- an O vacancy with added H near the interface of amorphous Al2O3 on SnO(001), 1.1 Å into the amorphous Al2O3 from interface 1: TASK (remark: one site in one model; one charge is only metastable; a nearby site is lower; a lower state of another sort isn't counted; the same calculation in HSE06 missed its lab check) Fermi level position above the SnO VBM where the stable charge state changes between +1 and 0 1.17 eV, Fermi level position above the SnO VBM where the stable charge state changes between +1 and -1 0.71 eV